Task: estimate the HSE06 result for CsS2Sc (11-20) (P63/mmc) (t_film = 5.7 Å).
Answer: electron affinity 1.74 eV

Q: What does HISS give for a V_Ti (q = 0) center (next to 3 O) in CO4Ti8 (P-4m2) (26-atom simulation cell)?
A: The electronic density of states near the Fermi level (within about 0.4 eV) is 0.415 states/eV per atom.

Task: estimate the HSE06 result for HgMg2Se5Zn2 (I-4m2).
Answer: ΔH_f -0.97 eV per atom

Q: What does PBEsol give for a V_Ga (q = 0) center (site 2 of 3) in Ba2Ga4PdPt3 (C222) (30-atom simulation cell)?
A: The electronic density of states near the Fermi level (within about 0.4 eV) is 0.511 states/eV per atom.

Task: estimate the r2SCAN result for AsCoPd5 (P4/mmm).
Answer: unit-cell parameter a 3.939 Å and unit-cell edge length c 6.891 Å

Task: estimate the SCAN+rVV10 result for BaSn3O4 (P-62c) (remark: doubtful: it includes the strain energy of another functional's geometry).
Answer: ΔH_f -1.92 eV per atom

Task: estimate the r2SCAN result for the (11-20) surface of Ir2Co5 (R-3m) (5.2 Å film).
Answer: electron work function 4.64 eV

Task: estimate the AM05 result for CrF8Mn2Sr (100) (Cmmm) (t_film = 3.5 Å) (remark: not the ground state).
Answer: largest local magnetic moment (spin contribution) 4.595 μ_B